Simulation summary

With r2SCAN with HSE06 band edges, we obtain for Al on Zn's site in CaZn(CO3)2 (R-3) (in the growth that favours it most) (remark: further charges may be stable) a defect formation energy ΔHD,q (q = 0, EF = EV) of 1.76 eV. Calculations on NiCo₂Nb (R3̄m) with r2SCAN + SOC yield a magnetocrystalline anisotropy constant of 0.18 MJ/m³, a magnetic anisotropy energy (MAE) of 0.026 meV per magnetic atom, a μ₀H_a of 1.8 T, a hardness parameter κ of 1.93 and an upper bound on (BH)_max of 12 kJ/m³. Calculations on Sb on the Ga site in wurtzite gallium(III) antimonide (P6₃mc) with DD-RSH-CAM (remark: further charges may be stable) yield a (+1/+2) defect level above the top of the valence band of 0.24 eV, a (+1/+2) defect level below the bottom of the conduction band of 0.52 eV, a (0/+1) defect level above the top of the valence band of 0.30 eV and a (0/+1) defect level below the bottom of the conduction band of 0.46 eV. With DFT-r2SCAN, we obtain for AuTiZr₂C (P4/mmm) an electric field gradient (EFG) Vzz at gold nuclei of -5.34 ×10²¹ V/m², an EFG asymmetry parameter η at the Au site of 0.00, an Au quadrupolar coupling magnitude of 70.7 MHz and a max. NQR freq. (Au) of 35.3 MHz. With DFT-r2SCAN, we obtain for BiFr₃F₇ (Cm) a density of states effective mass for electrons of 4.7 m_e, a Nc at room temperature of 2.6e+20 cm^-3, a hole effective mass of 9.2 m_e, a hole DOS effective mass of 11 m_e and an effective valence band density of states (300 K) of 8.6e+20 cm^-3. With HSE06 + SOC, we obtain for Si (elemental silicon) (Ia3̄) a 300 K conductivity-to-relaxation-time ratio (undoped) of 1.9 ×10¹⁸ per Ω m s, a 600 K conductivity-to-relaxation-time ratio (undoped) of 4.1 ×10¹⁸ per Ω m s and a 900 K conductivity-to-relaxation-time ratio (undoped) of 6.9 ×10¹⁸ per Ω m s. Calculations on AgRuS₂O₈ (C2/m) (evaluated at temperature T = 300 K) with DFT-r2SCAN yield a lattice thermal conductivity (kL) of 1.7 W/(m·K), an isotopically pure lattice thermal conductivity of 1.7 W/(m·K), a lattice contribution to the thermal conductivity with 100 nm grains of 1.6 W/(m·K), a lattice contribution to the thermal diffusivity of 0.80 mm²/s and an anharmonic phonon linewidth as a percentage of phonon frequency (weighted by heat capacity) of 3.7. With r2SCAN + SOC, we obtain for Pt₉MoSc₂ (P4/mmm) a magnetocrystalline anisotropy constant of 0.27 MJ/m³ and a magnetic anisotropy energy (MAE) of 0.31 meV per magnetic atom.